First-principles data

| Compound | Space group | Theory | γ [mJ/(mol K²)] |
|---|---|---|---|
| Pb2La4Cl3 | P-3m1 | PBEsol with the coupling to phonons | 10.61 |